Calculated properties

Calculations on LiMgNb2B6 (#160) (non-spin-polarized) with r2SCAN yield a shear modulus of elasticity of 77 GPa and a Young's modulus of elasticity of 191 GPa.

With r2SCAN, we obtain for Be2BO2(BO3) (#46) a magnetic moment per atom of 0.00 μ_B/atom.